{"compound": "Mg3Sb2As2O6F6", "space_group": "Fmm2", "system": "wavelength: 589", "method": "HSE06 with independent particles, at 589 nm", "refractive index at 589 nm, if that lies below the direct gap, on HSE06's bands": 1.79, "birefringence at 589 nm, if that lies below the direct gap, on HSE06's bands": 0.010}